Computed values

AlKGeO₄ [Cc, monoclinic] was studied in DFT (PBE), where its crystal density equals 3.05 g/cc, its energy relative to competing phases equals -52 meV per atom and its cohesive energy (E_coh) equals 5.18 eV per atom.
RbAuTe [Pmma] was studied in r2SCAN+rVV10, where its crystal density equals 6.37 g/cc, its energy relative to competing phases equals -55 meV per atom and its cohesive energy (E_coh) equals 3.10 eV per atom.
Zn₃Mg₃Ca₂Ge₃ [P-62m, hexagonal] was studied in r2SCAN meta-GGA, where its calculated energy gap equals 0.00 eV.
Cu₃CsSi₄O₁₂ [C2/m, monoclinic] was studied in r2SCAN meta-GGA, where its calculated energy gap equals 0.00 eV.